CaMo4Au2 (P4mm); DFT (r2SCAN); density 10.96 g/cm³; energy above competing phases 225 meV/atom; cohesive energy 4.59 eV/atom; states at Fermi level 0.67 per eV per atom
half-Heusler MnCoSb; DFT (r2SCAN); volume 16.6 Å³ per atom